crystal	system	functional	remark	result
non-crystalline SiO2 bearing 4.1 surface OH groups per nm²	reaction (O)2ZrCl2* + H2O → (O)2ZrCl(OH)* + HCl (co-reactant's ligand exchange; following O-H* + ZrCl4 → O-ZrCl3* + HCl and then O-H* + O-ZrCl3* → (O)2ZrCl2* + HCl; the grafted Zr is bonded to two O and one OH of the surface), lateral cell size 1.45 nm²	transition-state theory on HSE06-D3(BJ)//r²SCAN+rVV10 with a CCSD(T) cluster correction	r2SCAN+rVV10 missed its lab check on barriers; one patch of a glass that a learned potential made; the products lie above the transition state	log10 k for the surface reaction of the adsorbed reactant (k in s⁻¹, 400 °C) 4.8
β-Si3N4(0001) with 6.0 NH2 and 6.0 NH per nm²	reaction N-H* + Ta(NtBu)(NMe2)3 → N-Ta(NtBu)(NMe2)2* + HNMe2 (first ligand exchange), 1.50 nm² cell	transition-state theory on HSE06-D3(BJ)//r²SCAN+rVV10	r2SCAN+rVV10 missed its lab check on barriers	log10 k for the surface reaction of the adsorbed reactant (k in s⁻¹, 100 °C) 3.7; log10 k for the surface reaction of the adsorbed reactant (k in s⁻¹, 200 °C) 5.6; log10 k for the surface reaction of the adsorbed reactant (k in s⁻¹, 300 °C) 6.8; log10 k for the surface reaction of the adsorbed reactant (k in s⁻¹, 400 °C) 7.7
clean AlAs (110)	reaction Te (adatom) + As (top layer) → Te (top layer) + As (adatom) (an adatom's exchange into the top layer), lateral cell area of 1.36 nm²	transition-state theory on r²SCAN+rVV10	not checked against measurements	common logarithm of the reaction rate constant over the barrier (s⁻¹) at T = 400 °C 6.5; common logarithm of the reaction rate constant over the barrier (s⁻¹) at T = 550 °C 7.6; common logarithm of the reaction rate constant over the barrier (s⁻¹) at T = 700 °C 8.4
fluorinated wurtzite ZnO(10-10), with 11.9 F per nm²	ligand transfer F* + HfCl4 → Cl* + HfFCl3, which hands Cl to a top Zn atom (originally bonded to 4 F and 1 O), 1.34 nm² cell	transition-state theory on rev-vdW-DF2//r²SCAN+rVV10	r2SCAN+rVV10 missed its lab check on barriers; a higher saddle may lie on the way; the products lie above the transition state; the saddle may be that of another motion; the surface is metastable, as it has a lower form	log10 k (k in s⁻¹) at 150 °C, starting from the adsorbed state 8.2; log10 k (k in s⁻¹) at 250 °C, starting from the adsorbed state 9.1; log10 k (k in s⁻¹) at 350 °C, starting from the adsorbed state 9.7
hydroxylated bixbyite Y2O3(111), with 3.1 bridging OH per nm²	reaction O-H* + AlMe3 → O-AlMe2* + CH4 (first ligand exchange), 1.94 nm² cell	transition-state theory on RPBE//r²SCAN+rVV10	r2SCAN+rVV10 missed its lab check on barriers; a lower path may exist	log10 k (s⁻¹) for barrier crossing from the adsorbed state, 100 °C -1.4; log10 k (s⁻¹) for barrier crossing from the adsorbed state, 200 °C 1.6; log10 k (s⁻¹) for barrier crossing from the adsorbed state, 300 °C 3.5; log10 k (s⁻¹) for barrier crossing from the adsorbed state, 400 °C 4.9
otherwise H-covered Ge(110)	reaction CH3* + H* → CH4(g) (recombinative desorption) at two top atoms that face each other across a trough (Ge-CH3 and Ge-H), 1.36 nm² cell	transition-state theory on HSE06-D3(BJ)//r²SCAN+rVV10 with a ωB97M-V cluster correction	r2SCAN+rVV10 missed its lab check on barriers; a state with two lone dangling bonds may have a lower, spin-polarized form	decadic logarithm of the kinetic constant in 1/s from the starting configuration of the reaction path at 300 °C -11.2; decadic logarithm of the kinetic constant in 1/s from the starting configuration of the reaction path at 400 °C -7.5; decadic logarithm of the kinetic constant in 1/s from the starting configuration of the reaction path at 500 °C -4.8
otherwise clean Si0.5Ge0.5(001)-(2×1) coherently strained to Si (−2.0% strain)	reaction SbH* → Sb* + H* (decomposition of an adsorbed fragment; the group's H moves to a surface Ge atom that is bonded to its site) bridging neighbouring atoms of two dimers in one row (Si and Si), lateral cell area of 2.36 nm²	transition-state theory on HSE06-D3(BJ)//r²SCAN+rVV10	r2SCAN+rVV10 missed its lab check on barriers; one random arrangement of the alloy; the reference surface relaxed to a lower form	common logarithm of the reaction rate constant over the barrier (s⁻¹) at T = 400 °C 7.7; common logarithm of the reaction rate constant over the barrier (s⁻¹) at T = 600 °C 8.9; common logarithm of the reaction rate constant over the barrier (s⁻¹) at T = 800 °C 9.6; common logarithm of the reaction rate constant over the barrier (s⁻¹) at T = 1000 °C 10.1
m-HfO2(-111) surface, adsorbate-free	reaction NH3 → NH2* + H* (dissociative adsorption), lateral cell size 1.31 nm²	transition-state theory on rev-vdW-DF2//r²SCAN+rVV10	r2SCAN+rVV10 missed its lab check on barriers	log10 k for the surface reaction of the adsorbed reactant (k in s⁻¹, 100 °C) 5.0; log10 k for the surface reaction of the adsorbed reactant (k in s⁻¹, 200 °C) 6.5; log10 k for the surface reaction of the adsorbed reactant (k in s⁻¹, 300 °C) 7.5; log10 k for the surface reaction of the adsorbed reactant (k in s⁻¹, 400 °C) 8.2